Simulation summary

Q: What does PBE give for CrNbO4 (Cmcm)?
A: The mean electron effective mass is 0.87 m_e.